| compound | symmetry | case | theory | result |
|---|---|---|---|---|
| TlCuZrS3 | Cmcm | electrons | HSE06 + spin-orbit coupling | Seebeck coefficient at 300 K (doping 1e+18 per cm³) -582 μV/K; Seebeck coefficient at 300 K (doping 1e+19 per cm³) -388 μV/K; Seebeck coefficient at 300 K (doping 1e+20 per cm³) -214 μV/K; Seebeck coefficient at 300 K (doping 1e+21 per cm³) -64 μV/K |
| ordered Na0.25Li0.75NH2 | I-4 | electron carriers | HSE06 + spin-orbit coupling | Seebeck coefficient at 300 K (doping 1e+18 per cm³) -419 μV/K; Seebeck coefficient at 300 K (doping 1e+19 per cm³) -227 μV/K; Seebeck coefficient at 300 K (doping 1e+20 per cm³) -76 μV/K |